Calculated properties

hcp Os was studied in revTPSS, where its length of lattice vector a equals 2.727 Å and its unit-cell parameter c equals 4.310 Å. Measurements on it find a = 2.74, c = 4.33 Å (hexagonal). hcp Sc was studied in BLYP, where its K0 equals 52 GPa. Experimentally, it has a bulk modulus of 54.6 GPa (298 K).